Crystal, Space group, Case, Functional, Result
tetragonal Ga2 Pd1 Y2, P4/mbm, -, r2SCAN meta-GGA, Fermi-level density of states 0.58 per eV per atom
monoclinic Sr2MnMoO6, -, -, r²SCAN+U shifted to the HSE06 gap, "long-wavelength index of refraction 2.29; clamped-ion dielectric permittivity ε(∞) 5.24; refractive index at 589 nm 2.53; optical anisotropy Δn in the long-wavelength limit 0.008; birefringence at 589 nm 0.034; E_onset (direct absorption, α = 1/μm) 2.36 eV"
Au2InSb, Amm2, -, r2SCAN meta-GGA, Bader volume averaged over Au sites 23.0 Å^3; Bader volume averaged over In sites 19.0 Å^3; Bader volume averaged over Sb sites 22.6 Å^3
orthorhombic Ca1 Mg2 Zn1, Cmcm, -, r2SCAN meta-GGA, EFG tensor eigenvalue V_zz for Ca 1.54 ×10²¹ V/m²; Ca quadrupolar asymmetry parameter η_Q 0.46; Ca quadrupolar coupling magnitude 1.52 MHz; position of the highest-frequency peak in the calcium NQR spectrum 0.318 MHz; EFG tensor eigenvalue V_zz for Mg -0.76 ×10²¹ V/m²; Mg quadrupolar asymmetry parameter η_Q 0.25
Y3Mg2Pd4, C2/m, -, r2SCAN meta-GGA, free-carrier plasma frequency 3.44 eV; square root of the mean-square Fermi velocity 4.53 ×10⁵ m/s; ρ·λ 20.0 ×10⁻¹⁶ Ω m²; lowest free-carrier plasma energy 2.45 eV; ħω_p (max) 4.22 eV; product of bulk resistivity and mean free path (ρ_0λ) along the optimal axis 14.3 ×10⁻¹⁶ Ω m²
tetragonal Ba1 Cu4 O17 P4 V1, P4212, -, r²SCAN+U, closest P–O contact distance 1.53 Å; closest V–O contact distance 1.64 Å; closest Cu–O contact distance 1.91 Å; closest Ba–O contact distance 2.73 Å
monoclinic Ba1 Cl3 H1, P21/c, -, r²SCAN+rVV10, average Ba Bader charge 1.62 e; average H Bader charge 0.41 e; average Cl Bader charge -0.68 e
tetragonal Cu3 Sn1, I4/mmm, 119Sn Mössbauer spectrum, r2SCAN meta-GGA, Sn isomer shift relative to CaSnO3 or SnO2 1.50 mm/s
tetragonal Al5 Rh1 Ru4, P4/mmm, -, r2SCAN meta-GGA, reflectivity for light of wavelength 450 nm 38 %; reflectivity for light of wavelength 550 nm 31 %; reflectivity for light of wavelength 633 nm 46 %; reflectivity for light of wavelength 650 nm 52 %
hexagonal B6 Mo1 Nb2, P6/mmm, -, r2SCAN meta-GGA, Nb 4d partial density of states at the Fermi level per eV per Nb atom 0.60; Mo 4d partial density of states at the Fermi level per eV per Mo atom 1.02; B 2p partial density of states at the Fermi level per eV per B atom 0.10
monoclinic Fe2(C2O4)(HPO4)2·4H2O, P21/c, -, r²SCAN+U+rVV10, average Fe Bader charge 2.04 e; average H Bader charge 0.65 e; average C Bader charge 1.75 e; average P Bader charge 3.89 e; average O Bader charge -1.37 e
BiSbCl6, P1, -, r²SCAN+rVV10, in-plane conduction-band effective mass 0.32 mₑ; n-type DOS effective mass 1.8 mₑ; conduction-band effective DOS at 300 K 6.3e+19 cm⁻³; energy offset of the second conduction band from the first 0.22 eV; hole effective mass 1.7 mₑ; in-plane hole effective mass 1.3 mₑ
triclinic F6 Fe1 Hf1, P-1, -, r²SCAN+U, "unsigned on-site spin magnetic moment (Fe, w/ SOC) 3.49 μB"
YPt2O6, P-31m, -, r2SCAN meta-GGA, bare conduction-electron plasma energy E_p 1.42 eV; minimum Drude plasma frequency over polarization directions 1.14 eV; energy of the lowest plasmon mode 0.90 eV; width of the transparent region above the plasmon frequency 0.00 eV; solar absorptance of an opaque sample 80 %; VLT (10 nm film) 82 %
orthorhombic Na1 O7 Rb2 U2, Cmcm, -, r²SCAN+U, total m_s (with SOC) 0.94 μB per formula unit
monoclinic Li4 O6 Pt1 Ti1, C2, -, HSE06 hybrid DFT, calculated minimum vertical gap between the valence and conduction bands 4.17 eV; calculated E_g (with SOC) 3.91 eV; calculated smallest direct gap including spin–orbit coupling (SOC) 3.97 eV